Computed values

| compound | space group | case | theory | remark | result |
|---|---|---|---|---|---|
| Au2 Ba1 Hf1 Te4 | I222 | - | HSE06 | - | theoretical bandgap 1.8 eV |
| Co1 Ni6 Pt1 Si8 | Pm | -3% biaxial strain in the (001) plane | r2SCAN | doubtful | energy difference ΔE with respect to the unstrained lattice 18.34 meV/atom |
| Ba4 Ge4 Mg1 Sr3 | Pm | +2.25% biaxial strain in the (001) plane | r2SCAN | - | theoretical E$_g$^dir 0.422 eV |
| Cl6 Mg1 Ni2 | C2/m | - | r²SCAN+rVV10 | - | formation energy from the elements -1.5 eV per atom |
| Al2 C2 Cr3 Ta1 | P3m1 | - | SevenNet-l3i5 (machine-learned potential) | - | formation energy from the elements -0.3 eV per atom |
| Br5 Li2 Ni1 | Cm | -1.6% biaxial strain in the (010) plane | PET-OMat-S (machine-learned potential) | - | mean atomic volume 26 Å³/atom |
| BaBi2S6 | P-31m | - | SCAN | - | theoretical E$_g$^dir 0.463 eV |
| Hg2 S1 Te1 | Pmc2$_1$ | - | Stillinger-Weber (force field) | - | Hill-averaged shear modulus G$_H$ 16.99 GPa; Hill Young's modulus E$_H$ 45.94 GPa; Poisson's ratio from the Hill-averaged bulk and shear moduli 0.352; longitudinal sound speed in the polycrystalline material 3.048 km/s; S-wave velocity of the polycrystalline material 1.457 km/s; Debye temperature from elastic wave velocities 158.6 K |
| distorted 1T-niobium ditelluride | - | +3% biaxial strain in the (010) plane | MS-B86bl | - | density of states within about 0.2 eV of the Fermi energy 0.421 states/eV per atom |
| Li2CdGeSe2Te2 | C2 | - | HSE06 | doubtful: it includes the strain energy of another functional's geometry | ΔE relative to the Fmm2 configuration -10.21 meV/atom |
| Cr1 N4 Ti1 Zr2 | R3m | - | PET-OMat-S (machine-learned potential) | without LO-TO splitting | highest phonon wavenumber at q = 0 (without LO–TO splitting) 548 cm⁻¹ |
| Ta5Au | C2/m | - | EAM (force field) | doubtful: it relaxed to a cell whose proportions differ from the given one's by over 8% | bulk elastic modulus 171 GPa |
| At6 Cs2 Te1 | I4/m | on the lattice of Rb2TeAt6 | r2SCAN | - | hole eff. mass (directional harmonic avg.) 1.350 m₀ |
| Cd1 Mg1 S2 | P4/mmm | at 12 GPa | HSE06 | - | cell length a 3.636 Å; lattice constant c 5.146 Å; crystallographic density D$_x$ 4.902 g/cc; average nearest-neighbor distance 2.571 Å; shortest center-to-vertex distance in the Mg coordination polyhedron 2.571 Å; distance from Mg to its farthest first-shell neighbor 2.573 Å |
| Ca1 Co4 O4 Sr1 | I422 | - | PBEsol | doubtful | mean atomic volume 14 Å³/atom |
| C1 Ga1 O1 Y1 | P6$_3$mc | - | SevenNet-l3i5 (machine-learned potential) | - | elastic stiffness coefficient c$_{44}$ 72.02 GPa; Poisson's ratio from the Hill-averaged bulk and shear moduli 0.299; longitudinal sound speed in the polycrystalline material 6.719 km/s; S-wave velocity of the polycrystalline material 3.595 km/s; Debye temperature from elastic wave velocities 496.7 K |
| carbon diselenide | P4$_2$/mnm | at 1.5 GPa | HSE06+D3 | doubtful | hole eff. mass (directional harmonic avg.) 0.655 m₀ |
| Ag1 Cr1 Rh6 | P4/mmm | - | PBEsol | without LO-TO splitting | highest phonon wavenumber at q = 0 (without LO–TO splitting) 252 cm⁻¹ |
| Hf3 Pt1 S6 Se2 | C2/m | - | r²SCAN+rVV10 | - | ⟨d$_{NN}$⟩ (Hf site, 6-fold coordination) 2.576 Å |
| Al3 Ti4 V1 | I4/mmm | - | r2SCAN | - | theoretical bandgap 0.0 eV |
| Ag10 Mn1 | C2/m | - | PBEsol | - | density of states within about 0.4 eV of the Fermi energy 0.312 states/eV per atom; spin polarisation of the electronic states near the Fermi level -14.93 %; largest atomic spin magnetic moment 3.948 μ_B |
| Co1 Cu8 Pt4 Rh1 | P2/m | - | SOGGA | - | theoretical bandgap 0.0 eV |
| InGaAs2 | R-3m | +0.75% biaxial strain in the (11-20) plane | r2SCAN | - | lattice constant c 19.24 Å; crystallographic density D$_x$ 6.588 g/cc; average nearest-neighbor distance 2.712 Å; shortest center-to-vertex distance in the As coordination polyhedron 2.669 Å; distance from As to its farthest first-shell neighbor 2.846 Å; (11$\bar{2}$0) out-of-plane strain -0.730 % |
| Cd2 Mg2 S7 Zn3 | Cm | - | HSE06 | - | theoretical bandgap 3.1 eV |
| Pt2SnGeSe2 | P21 | -3% biaxial strain in the (001) plane | r2SCAN | - | theoretical E$_g$^dir 1.100 eV |
| Cu4CdHgI8 | Amm2 | - | r2SCAN | - | mean atomic volume 33 Å³/atom |
| Ba1 Ca5 O6 | C2/m | +3% biaxial strain in the (001) plane | r2SCAN | - | energy difference ΔE with respect to the unstrained lattice 16.44 meV/atom; mean in-plane stress σ$_∥$ (positive = tensile) 5.805 GPa |
| N2 Pb1 Si1 | I$\bar{4}$2d | - | LAK | - | mean atomic volume 14 Å³/atom |
| Cr1 Na1 Te2 | R$\bar{3}$m | on the lattice of AgCrTe2 | r2SCAN | doubtful: the result may have an error that comes from the set-up or the analysis | elastic stiffness coefficient c$_{13}$ 35.83 GPa |
| Al2 Mo2 Ta1 W3 | C2 | - | PBEsol | - | mean atomic volume 15 Å³/atom |
| Ir8 S7 Te5 | P1 | -1.2% biaxial strain in the (001) plane | PET-MAD-S 1.6 (machine-learned potential) | - | energy difference ΔE with respect to the unstrained lattice 4.982 meV/atom; mean in-plane stress σ$_∥$ (positive = tensile) -3.670 GPa |
| Sc2FeZn4Ge2 | I4/mmm | no spin | PBEsol | - | density of states within about 0.4 eV of the Fermi energy 0.704 states/eV per atom; energy difference E − E(FM start) 337.0 meV per Fe atom |